With r2SCAN+D4+SOC, we obtain for trigonal Cd$_{2}$Hg$_{2}$STe$_{3}$ (P3m1) a mean atomic volume of 32.3 Å^3/atom.
Calculations on tetragonal FeCu$_{3}$ intermetallic (I4/mmm) with HSE06 yield a theoretical bandgap of 0.00 eV.
Calculations on rhombohedral PbZnSSe (R3m) with PET-OMAD-S (machine-learned potential) (remark: without LO-TO splitting) yield a highest Γ-point phonon frequency of 275 cm^-1.
Calculations on W3MoSe2Te6 (P3m1) with revTPSS yield a theoretical minimum direct band gap of 0.336 eV.
Calculations on L12 TaCo3 (Pm-3m) (-1.5% uniaxial strain along [111]) with r2SCAN yield a lattice constant a of 3.593 angstrom, a volumetric mass density of 12.81 g/cm^3, a nearest-neighbor distance averaged over all atoms of 2.525 angstrom, a d$_{min}$(Ta–first shell) of 2.525 angstrom, a maximum distance from Ta to its first-shell neighbors of 2.556 angstrom and an average lateral strain of 0.339 %. As measured, unstrained TaCo3 (α, Cu3Au type, Pm-3m) has a = 3.647 Å (metastable phase, X-ray diffraction) and a density of 12.25 g/cm³ (X-ray density, metastable phase, X-ray diffraction).
Calculations on hexagonal Hf$_{3}$PtCu$_{2}$Zn$_{3}$ intermetallic (P$\bar{6}$2m) with HSE06 yield a density of states within about 0.2 eV of the Fermi energy of 0.499 states/eV per atom.
With r2SCAN, we obtain for CsRbAg6Te4 (C2/m) (-0.8% uniaxial strain along [001]) a total energy per atom referenced to zero strain of 0.104 meV atom⁻¹ and a uniaxial stress (tension positive) of -0.106 GPa.
With BLYP, we obtain for trigonal Mo$_{2}$W$_{7}$ intermetallic (P$\bar{3}$m1) a density of states within about 0.2 eV of the Fermi energy of 0.528 states/eV per atom.